Simulation summary

When a-HfO$_2$ sandwiched between two Pt(111) electrodes (IF2) is calculated with LAK (remark: one small model of the interface; run without spin; the same calculation in HSE06 failed its lab check on electron barriers), the valence band offset between the electrode Fermi level and the oxide VBM is 1.64 eV.
When the elementary step BHCl$_2$* + * → BHCl* + Cl* on Cu(111) is calculated with r2SCAN+rVV10//rev-vdW-DF2 (remark: the same calculation in rev-vdW-DF2 missed its lab check), the forward barrier E$_a$,fwd, referenced to the adsorbed reactant is 0.19 eV and the apparent activation energy relative to the gas-phase reactant is -0.88 eV.
When gaseous Mo(NtBu)2Cl (name: bis(tert-butylimido)chloromolybdenum) is calculated with ωB97M-V//ωB97X-D3(BJ), the change in cation energy upon geometry optimization from the neutral structure is -0.47 eV and the ΔE for anion relaxation from the neutral equilibrium structure is -0.14 eV.
We ran transition-state theory on r2SCAN+rVV10 on the reaction [C4H7O]* + Ru(EtCp)2 → EtCp* + [C4H7O]Ru(EtCp)* (Ru(EtCp)2 = bis(ethylcyclopentadienyl)ruthenium) at a full inhibitor layer of butanal (bound by butanal → C4H7O* + ½ H2; 5.9 per nm²) on clean Mo(110) surface (A = 1.54 nm², P = 10 Pa) (remark: not checked against measurements; from a constrained structure, not a true saddle; the final products' energy is unknown; with estimated vibrations) and found that its log10 of net reaction events per site per second at 150 °C, disregarding competing reactions is -94.1, its log10 of net reaction events per site per second at 250 °C, disregarding competing reactions is -76.4 and its log10 of net reaction events per site per second at 350 °C, disregarding competing reactions is -64.4.